- InGaAl4N4P2 [Cm]: DFT (PBEsol) Vickers hardness predicted by an empirical model 8.527 GPa, longitudinal acoustic velocity (polycrystalline average) 7.177 km s⁻¹, transverse elastic wave velocity in the polycrystal 3.780 km s⁻¹, Debye characteristic temperature from elastic data 517.5 K
- Al6As5N [P31m]: r2SCAN meta-GGA Vickers hardness predicted by an empirical model 7.627 GPa, longitudinal acoustic velocity (polycrystalline average) 6.426 km s⁻¹, transverse elastic wave velocity in the polycrystal 3.652 km s⁻¹, Debye characteristic temperature from elastic data 444.5 K
- cubic GaSb: DFT (PBEsol) Vickers hardness predicted by an empirical model 4.648 GPa, longitudinal acoustic velocity (polycrystalline average) 4.083 km s⁻¹, transverse elastic wave velocity in the polycrystal 2.351 km s⁻¹, Debye characteristic temperature from elastic data 254.3 K [observed: Knoop hardness 4.48 GPa (sphalerite, varies by 0.27 GPa with indenter orientation), longitudinal speed of sound 4.26 km/s (298 K), transverse speed of sound 2.52 km/s, Debye temperature 266.1 K (zincblende, from elastic constants, referred to 0 K)]
- B6SbP5 [P31m]: DFT (PBEsol) Vickers hardness predicted by an empirical model 22.02 GPa, longitudinal acoustic velocity (polycrystalline average) 9.610 km s⁻¹, transverse elastic wave velocity in the polycrystal 6.191 km s⁻¹, Debye characteristic temperature from elastic data 873.7 K